First-principles data

LaAgO2 (No. 166)
functional: DFT-r2SCAN
net spin moment: 0.00 Bohr magnetons per atom

MnFeAs2 (C2/m), double counting: fixed, bands: r2scan, kelvin: 600, wavelength: 5000
functional: r²SCAN+DMFT at 600 K with no U on the anions and a fixed double counting
PM-phase bandgap Eg in the DMFT calculation of optical spectra: 0.0 eV
DMFT reflectance at 5000 nm: 84 %
DMFT absorption coefficient at 5000 nm: 27.4 per μm
conductivity spectral weight from 0 to 0.5 eV in DMFT, normalised to its band-theory value: 74 %
DMFT solar absorptance of a flat surface: 44 %
daylight transmittance of a 10 nm film of the metal from dynamical mean-field theory: 24 %

Ge9Si (No. 82)
functional: DFT-r2SCAN
formation energy: 0.00 eV/atom

CaY2Te3 (No. 71)
functional: DFT-r2SCAN
plasma energy (minimum over polarisation directions): 3.70 eV
intermediate-to-maximum principal plasma frequency ratio: 0.99
solar absorption efficiency of a flat surface: 54 %
visible light transmission (VLT) at 200 nm film thickness: 8 %
quasi-static Q_LSPR (−ε1/ε2) at 555 nm: 0.00
optical reflectivity at a wavelength of 555 nm: 9 %

HgGe6SiSbAs (No. 44), (001) surface plane
functional: DFT-r2SCAN
surface energy: 0.15 J m⁻²

CaMgTe2 (P-3m1)
functional: r²SCAN+rVV10
bulk modulus B: 46 GPa

Ta3V3C (No. 123)
functional: DFT-r2SCAN
formation energy: -0.19 eV/atom

Zr3Al3N (No. 227)
functional: DFT-r2SCAN
r2SCAN resistivity of a square wire of width 8 nm at room temperature, including any spin-orbit correction: 102.5 μΩ-cm
τ_Drude(300 K): 11.1 fs
ρph(77 K) from Ziman's formula (r2SCAN, with any SOC correction): 7.73 μΩ-cm
intraband plasma energy at the r2SCAN level: 2.44 eV
relative increase in electron-phonon resistivity with temperature at room temperature in r²SCAN (spin-orbit correction included, if any): 0.402 % per K
ρ_max/ρ_min over directions (r2SCAN, SOC-corrected where applicable): 1.00